DFT results

Calculations on the reaction SiH3N(CH3)2* → SiH2N(CH3)2* + H* on Co/Si-terminated CoSi(100) precovered with 1.3 iPr-amd per nm² (1.56 nm² cell, iPr-amd: N,N'-diisopropylacetamidinate) with optB88-vdW//rev-vdW-DF2 (remark: the same calculation in rev-vdW-DF2 missed its lab check on clean surfaces' barriers) yield a TS energy vs. gas-phase reactant of -1.12 eV.